Computed values

ωB97M-V//PBE0-D3(BJ) predicts that the gas-phase reaction RhCp(CO)(NCMe) → RhCp(CO) + MeCN (NCMe: acetonitrile) (remark: not checked against measurements; a ground state's spin is unsure) has a Gibbs energy of reaction at 700 K and 1 bar of 13 kJ/mol.